DFT results

MoTi2Zr2C4 in Cm, monoclinic, -1.5% biaxial strain in the (001) plane by r²SCAN => maximum distance from C to its first-shell neighbors 2.340 Å, lattice strain perpendicular to the (001) planes 0.728 %
C2N2Te2 in P212121 by HSE06+D3 => maximum distance from C to its first-shell neighbors 1.160 Å
C5H10N2O7P2 in P-1, at 6 GPa by HSE06+D3 => maximum distance from C to its first-shell neighbors 1.524 Å, volume strain ε_V -13.74 %
C12H12Cl4AuN2 in P-1, triclinic, at 1 GPa by r2SCAN+D3(BJ) => maximum distance from C to its first-shell neighbors 1.443 Å, volume strain ε_V -5.254 %
C6H6N2O2Te in P-1, triclinic, at 1.5 GPa by r2SCAN+D3(BJ) => maximum distance from C to its first-shell neighbors 1.459 Å, volume strain ε_V -9.343 %
C2N2S2Se in Pnma, +1.2% biaxial strain in the (001) plane by r2SCAN+D3(BJ) => maximum distance from C to its first-shell neighbors 1.163 Å, lattice strain perpendicular to the (001) planes -1.099 %
C14H18Br2N2Pd in P-1, triclinic, at 2 GPa by r2SCAN+D3(BJ) => maximum distance from C to its first-shell neighbors 1.486 Å, volume strain ε_V -10.82 %
Cr4Cu2CN in Pmm2, +0.75% uniaxial strain along [001] by PBEsol (remark: doubtful) => maximum distance from C to its first-shell neighbors 1.975 Å, average transverse strain -0.138 %
C10H10Br2O2 in Cc, monoclinic, at 2 GPa by HSE06+D3 => maximum distance from C to its first-shell neighbors 1.499 Å, volume strain ε_V -12.50 %
C28H30O2S2 in P-1, triclinic, at 1 GPa by r2SCAN+D3(BJ) => maximum distance from C to its first-shell neighbors 1.502 Å, volume strain ε_V -6.702 %
Mo4Ta2C3 in C2/m, monoclinic, -1.6% biaxial strain in the (001) plane by r²SCAN => maximum distance from C to its first-shell neighbors 2.156 Å, lattice strain perpendicular to the (001) planes 1.322 %
C2H6N10S2 in P-1, triclinic, +0.5% biaxial strain in the (001) plane by HSE06+D3 => maximum distance from C to its first-shell neighbors 1.446 Å, lattice strain perpendicular to the (001) planes -0.336 %
Ge2Si11C in Imm2, orthorhombic by r²SCAN => maximum distance from C to its first-shell neighbors 2.118 Å
C7H10O5 in P1, triclinic, at 3 GPa by r2SCAN+D3(BJ) => maximum distance from C to its first-shell neighbors 1.493 Å, volume strain ε_V -14.06 %
C20H18 in C2, monoclinic, at 4.5 GPa by r2SCAN+D3(BJ) => maximum distance from C to its first-shell neighbors 1.496 Å, volume strain ε_V -18.22 %
carbon dioxide in Pbcn, orthorhombic, -2.25% biaxial strain in the (100) plane by HSE06+D3 => maximum distance from C to its first-shell neighbors 1.162 Å